| Crystal | Case | Functional | Remark | BE(Cu 2p3/2) relative to the Fermi edge with single-line experimental calibration [eV] | Cu 2p3/2 CLS relative to the substrate component [eV] |
|---|---|---|---|---|---|
| bare Cu(100) | surface Cu atom (bonded to 8 Cu, and to Cl and Hf of the adsorbate; 0.1 Å above the adsorbate-free surface's top heavy atom; one of 4 alike) beside intact adsorbed HfCl4, coverage 0.99 per nm² | PBEsol ΔSCF on r2SCAN+rVV10 geometries | its lab check passed, but had no case like this | 932.51 | -0.31 |